Computed values

When tetragonal Au<sub>2</sub>HgGeTe<sub>4</sub> in I-42m is calculated with PBEsol, the mean atomic volume is 31 Å^3/atom.
We ran HSE06 on tetragonal TaNi<sub>6</sub>Sn in P4/mmm and found that its mean atomic volume is 12 Å^3/atom.